Simulation summary

formula & space group & functional & result \\
\hline
SrSb2 & P21/m & DFT-r2SCAN & E$_{form}$ -0.81 eV/atom \\
PaF$_{5}$ (protactinium pentafluoride) & I4/m & r²SCAN+rVV10 & modulus of rigidity 16 GPa; Young's modulus E 42 GPa \\
Eu$_{2}$BO$_{3}$Cl & P$\bar{3}$m1 & DFT-PBE & calculated band gap E$_{g}$ 0.00 eV \\
NH$_{4}$PCl$_{4}$ & P2$_{1}$ & PBE+D3 & volume per atom 18.4 Å^3/atom \\
AlAuTi & P6$_{3}$/mmc & DFT-r2SCAN & volume per atom 16.4 Å^3/atom \\
SrAlSiN3 & P21 & an optimally tuned hybrid (PBE-based, with a spin-orbit correction) & calculated band gap indirectness (E$_{dir}$ − E$_{g}$) from the optimally tuned hybrid 0.14 eV \\
Na$_{2}$SbAsSe$_{4}$ & Pc & DFT-HSE06 & calculated band gap E$_{g}$ 1.48 eV \\
Ra(N3)2 & C2/m & r²SCAN, on the structure from r²SCAN, of the electrons alone & n (r²SCAN) 1.662; birefringence calculated with r²SCAN 0.466 \\
Ga$_{2}$SrTe$_{4}$ & I422 & r²SCAN+rVV10 & theoretical density 5.36 g/cc; ΔE vs. competing phases 11 meV atom⁻¹; cohesive energy 3.44 eV/atom \\
Ba$_{2}$NBr & R$\bar{3}$m & DFT-PBE & net magnetization 0.00 μB/atom \\
Sn$_{2}$Au$_{3}$CuLi$_{2}$ & P3m1 & DFT-r2SCAN & E$_{form}$ -0.31 eV/atom \\
TlMnO$_{4}$H$_{3}$ & P1 & r²SCAN+U+rVV10 & E$_{form}$ -1.25 eV/atom \\
MgRb$_{2}$Sb$_{4}$O$_{12}$ & P$\bar{3}$1m & r²SCAN+rVV10 & bulk elastic modulus 43 GPa \\
CrB-type strontium monosilicide & Cmcm & DFT-r2SCAN & bulk elastic modulus 47 GPa \\
AgSiBTe$_{4}$ & I$\bar{4}$ & DFT-r2SCAN & theoretical density 5.44 g/cc; cohesive energy 3.23 eV/atom \\
Cs$_{2}$Te$_{3}$ & Cmc2$_{1}$ & DD-r²SCANH with spin-orbit coupling & minimum direct energy gap less the fundamental gap with the dielectric-dependent hybrid DD-r²SCANH 0.02 eV \\